Computed values

compound  space group  functional  computed band gap [eV]
BaGe7N10  Pc  an optimally tuned hybrid with spin-orbit coupling  4.22
BaPbOTe  C2/m  HSE06  2.19
La4Si3  I-43d  r2SCAN  0.00
TaBe8Sn7As16  I-4  r2SCANh  0.61